Calculated properties

Hf3VCo4Si4 (No. 6); r²SCAN; density 9.522 g/cm³; mean distance to the nearest neighbour 2.398 Å; lattice constant a 6.237 Å; lattice constant b 3.740 Å; lattice constant c 6.986 Å; β of the conventional cell 90.54 °
ordered Mg0.5Zn0.5MoO4 (No. 3); HSE; density 5.187 g/cm³; mean distance to the nearest neighbour 1.843 Å; mean distance from Zn to its 6 nearest neighbours 2.129 Å; mean distance from Mg to its 6 nearest neighbours 2.108 Å
Cu4Sn3Pb5 (No. 215); r²SCAN; density 9.460 g/cm³; mean distance to the nearest neighbour 2.839 Å; lattice constant a 6.611 Å; mean distance from Sn to its 4 nearest neighbours 2.839 Å; mean distance from Pb to its 4 nearest neighbours 2.878 Å
Sc3InCr2O12 (No. 38); r²SCAN; density 4.253 g/cm³; mean distance to the nearest neighbour 1.867 Å; lattice constant a 5.499 Å; lattice constant b 5.477 Å; lattice constant c 14.15 Å; mean distance from In to its 6 nearest neighbours 2.181 Å
YScRu3Ni (No. 160); r²SCAN; density 8.418 g/cm³; mean distance to the nearest neighbour 2.723 Å; mean distance from Sc to its 16 nearest neighbours 3.065 Å; mean distance from Y to its 16 nearest neighbours 3.066 Å
GdY2Zn6Al6 (No. 69); GGA-PBEsol; density 5.497 g/cm³; mean distance to the nearest neighbour 2.582 Å; lattice constant a 5.733 Å; lattice constant b 10.88 Å; lattice constant c 17.22 Å; mean distance from Y to its 16 nearest neighbours 3.247 Å
ordered Sn0.5GeSi1.5N4 (No. 9); r²SCAN; density 4.549 g/cm³; mean distance to the nearest neighbour 1.766 Å; lattice constant a 8.103 Å; lattice constant b 14.11 Å; lattice constant c 5.880 Å; β of the conventional cell 91.69 °
NbTeSe (Cm); r²SCAN+D3(BJ); density 6.686 g/cm³; mean distance to the nearest neighbour 2.661 Å; lattice constant a 6.167 Å; lattice constant b 10.66 Å; lattice constant c 7.020 Å; β of the conventional cell 104.9 °